Calculated properties

Crystal & Space group & Case & Theory & Remark & Result \\
\hline
MgSc3Cu2 & P4/mmm & - & DFT-r2SCAN & - & enthalpy of formation -0.2 eV per atom \\
cubic MgZr$_3$N & #221 & - & N12 & without LO-TO splitting & highest-frequency Γ mode without LO–TO splitting 559 cm^-1 \\
orthorhombic Hf$_3$ZrC$_2$N$_2$ & #25 & - & r²SCAN+rVV10 & - & D(E) averaged from about 0.2 eV below to about 0.2 eV above E$_F$ 0.176 states/eV per atom \\
rhombohedral Sn$_2$Si$_7$C & #160 & under biaxial strain of -0.75% in the (0001) plane & GFN1-xTB (tight binding) & - & total energy per atom referenced to zero strain 1.349 meV/atom; mean biaxial stress (tension positive) -1.189 GPa \\
orthorhombic FeGa & #63 & - & DFT-PBEsol & not the ground state & net magnetization 0.9 Bohr magnetons per atom \\
trigonal Cd$_2$PbS$_2$Te & #156 & - & DFT-PBEsol & - & volume 31 A^3/atom \\
HfZrPt2Ga4 & Amm2 & - & DFT-PBEsol & - & volume 16 A^3/atom \\
hexagonal MoP & #187 & under biaxial strain of +3% in the (11$\bar{2}$0) plane & PET-OMat-S (machine-learned potential) & - & total energy per atom referenced to zero strain 37.28 meV/atom; mean biaxial stress (tension positive) 13.20 GPa \\
orthorhombic Cu$_2$SiSe$_3$ & #44 & - & DFT-r2SCAN & - & D(E) averaged from about 0.2 eV below to about 0.2 eV above E$_F$ 0.074 states/eV per atom \\
tetragonal ScNi$_2$Si$_2$ & #139 & keeping the EuNi$_2$Si$_2$ lattice & DFT-PBEsol & - & mean nearest-neighbour distance 2.463 angstrom; mean bond length between the Sc site and its 16 nearest neighbours 3.085 angstrom \\
tetragonal VPd$_7$ & #139 & - & MEAM (force field) & - & volume 15 A^3/atom \\
trigonal KGeO$_6$I & #149 & - & PBEsol+D3(BJ) & - & K$_0$ 64 GPa \\